DFT results

B3 O6 P1 [C2]
functional: DFT-LDA
mean atomic volume: 10 Å³ per atom

Al1 In1 Sb2 [R3m]
functional: optB86b-vdW
mean atomic volume: 33 Å³ per atom

Cd2 K2 S1 Te2 [C2/m]
functional: DFT (PBEsol)
mean atomic volume: 32 Å³ per atom

Fe3 Ge2 Mn1 Ni2 [Fmmm]
functional: DFT (r2SCAN)
mean atomic volume: 12 Å³ per atom